DFT results

formula; symmetry; case; theory; remark; result
chromium-doped tetragonal Hf0.5Zr0.5O2 (space group P42/nmc) with Cr on 6.25% of its cation sites and compensating vacancies on 1.56% of its O sites; -; zero external stress, random alloy modelled by one Hf15Zr15Cr2O63 SQS; r2SCAN+rVV10; "this method missed its lab check; the tetragonal cell is distorted, and is tetragonal only on average"; energy relative to the polar Pca21 phase 44.7 meV per formula unit
Mn_Mo–V_Te complex in free-standing monolayer 2H-MoTe2; -; -; r2SCAN+rVV10; not checked against measurements; binding energy (positive if they attract) (between neutral defects) 0.91 eV
oxygen vacancy in amorphous gallium–zinc oxide (Ga:Zn atomic ratio 1:1); -; N = 162 atoms, sample 1; HSE06 + transition-state theory with r2SCAN prefactors; "a learned potential made the glass; not checked against measurements"; "activation energy of the defect's diffusivity (charge +2, 100 to 400 °C) 1.94 eV; log10 of the diffusivity's Arrhenius prefactor in cm²/s (charge +2, 100 to 400 °C) -0.4"
wurtzite ZnO doped with 41.7% Cd on the cation sites; -; zero external stress, random alloy modelled by one Zn28Cd20O48 SQS; r2SCAN+rVV10; -; "volume per cation site 26.67 Å³; c/a ratio 1.595; mean internal parameter u 0.3827"
YAl3N4; Cm; B on N's site, an ordered alloy, on the 2a site with 2 Al + 2 Y neighbours at a mean 1.99 Å; HSE; -; "distance from the B atom to its nearest neighbour, N (charge +5) 1.50 Å; displacement of the B atom from the lattice site (charge +5) 2.85 Å; distance from the B atom to its nearest neighbour, N (charge +4) 1.51 Å; displacement of the B atom from the lattice site (charge +4) 2.75 Å; distance from the B atom to its nearest neighbour, N (charge +2) 1.30 Å; displacement of the B atom from the lattice site (charge +2) 2.36 Å"
gaseous CBr2I2⁻; -; doublet, anion of: dibromodiiodomethane; ωB97X-D3(BJ); -; "Hirshfeld charge on the C atom -0.16 e; Hirshfeld charge on each Br atom -0.12 e; least positive Hirshfeld charge on one I atom -0.49 e; most positive Hirshfeld charge on one I atom -0.12 e; Hirshfeld spin population on the C atom 0.34; Hirshfeld spin population on each Br atom 0.06"
methylated a-SiO2 representing SiOCH, with surface densities of 2.8 nm⁻² for Si-CH3 and 1.4 nm⁻² for OH; -; reaction O-H* + SiH2(NEt2)2 → O-SiH2(NEt2)* + HNEt2 (SiH2(NEt2)2 = bis(diethylamino)silane), 1.45 nm² supercell; HSE06-D3(BJ)//r2SCAN+rVV10; "r2SCAN+rVV10 missed its lab check on barriers; a higher saddle may lie on the way; one patch of a glass that a learned potential made; the slab may have a lower form"; "activation barrier (from the adsorbed state) 0.47 eV; transition-state energy (relative to the separated reactants) -0.63 eV"
clean Ru(0001); -; "reaction Ru(cymene)(chd) → Ru(cymene)* + chd* (Ru(cymene)(chd) = (1,3-cyclohexadiene)(p-cymene)ruthenium) at a full inhibitor layer of butanethiol (bound by BuSH → C4H9S* + ½ H2; 5.7 per nm²), A = 1.57 nm², P = 10 Pa"; transition-state theory on optB88-vdW//r2SCAN+rVV10; "not checked against measurements; a surface atom is drawn up, over an unknown barrier; from a constrained structure, not a true saddle; its electronic state is in doubt; the final products' energy is unknown; with estimated vibrations"; "log10 of the net rate per site in s⁻¹, ignoring competing reactions (150 °C) -90.0; log10 of the net rate per site in s⁻¹, ignoring competing reactions (250 °C) -73.3; log10 of the net rate per site in s⁻¹, ignoring competing reactions (350 °C) -62.0"
adlayer of RuCp on Al-terminated RuAl(100); -; surface cell area 1.07 nm²; rev-vdW-DF2; "at best metastable in rev-vdW-DF2; a forced packing, past saturation"; "work function (4.7 per nm²) 4.07 eV; mean Bader charge per adsorbate (4.7 per nm²) -1.31 e"
HfZrO4; Pc; Ti on Hf's site, an ordered alloy, in its lowest form at each charge; HSE; not checked against measurements; "relaxation volume (charge 0) -3.5 Å³; slope of the formation energy with tensile biaxial strain in the (001) plane (charge 0) 64 meV/%; slope of the formation energy with tensile strain under uniaxial stress along [100] (charge 0) 0 meV/%"
amorphous TiO2 with 4.1 OH per nm²; -; reaction Ru(acac)3 → Ru(acac)2* + acac* (Ru(acac)3 = tris(acetylacetonato)ruthenium), 1.46 nm² cell; r2SCAN+rVV10; "not checked against measurements; one patch of a glass that a learned potential made"; reaction energy (from the separated reactants to the adsorbed products) -0.98 eV
D022 TaNi3; I4/mmm, tetragonal; r²SCAN geometry; r2SCAN with spin–orbit coupling + Boltzmann transport with a constant mean free path; the same calculation in r2SCAN missed its lab check; "apparent carrier density from the size of the mean Hall coefficient at 295 K 6.17 ×10²² cm⁻³; Hall mobility at 295 K per nm of mean free path 0.756 cm²/(V s)"